DFT results

| Compound | Case | Method | Remark | ΔE_max of the proposed path vs. separately adsorbed reactants [eV] |
|---|---|---|---|---|
| the reaction Me-amd* + CH3OH* → HMe-amd* + CH3O* on Ru(10-15) | HMe-amd: N,N'-dimethylacetamidine, Me-amd: N,N'-dimethylacetamidinate | RPBE//rev-vdW-DF2 | no saddle, as the path falls straight to the products | 0.54 |
| the reaction RhF6* + SiCl3* → RhF5* + SiCl3F* on Si-terminated MnP-type RhSi(011) (axes b < a < c) | - | r²SCAN+rVV10//rev-vdW-DF2 | the same calculation in rev-vdW-DF2 missed its lab check; no saddle, as the path falls straight to the products; further bonds break past the saddle | 0.82 |
| surface reaction AlH(CH3)2Cl* + TiCl3* → Al(CH3)2Cl* + TiHCl3* on the Al-terminated γ-TiAl(110) surface | - | rev-vdW-DF2 | this method missed its lab check; a bond is so stretched that an adsorbate may be little more than its pieces; the barrier may be far too high, as the path may not begin at the reactant's lowest pose; the path may not begin at the reactant's pose; no saddle, as the path falls straight to the products | 0.50 |
| surface reaction NH3* + O* → NH2* + OH* on the Si-terminated NiSi2(111) surface | - | optB88-vdW//rev-vdW-DF2 | the same calculation in rev-vdW-DF2 missed its lab check; no saddle, as the path falls straight to the products; the top lies below the separated reactants or products | -0.69 |
| surface step RhCl3* + Al* → RhCl2* + AlCl* on the (111) face of rhodium | - | r²SCAN+rVV10//rev-vdW-DF2 | the same calculation in rev-vdW-DF2 missed its lab check; no saddle, as the path falls straight to the products; the slab's lower magnetic state isn't used; the top lies below the separated reactants or products | -0.03 |
| surface step CH3OH* + Cl* → CH3O* + HCl* on the (110) face of molybdenum | - | optB88-vdW//rev-vdW-DF2 | the same calculation in rev-vdW-DF2 missed its lab check; probably too high; no saddle, and the path may rise further | 1.26 |
| surface reaction RhCl(PF3)2(ads) + AlH2(ads) → Rh(PF3)2(ads) + AlH2Cl(ads) on Al/Rh-terminated RhAl(110) | - | optB88-vdW//rev-vdW-DF2 | the same calculation in rev-vdW-DF2 missed its lab check; the barrier may be far too high, as the path may not begin at the reactant's lowest pose; no saddle was found on the path | 0.59 |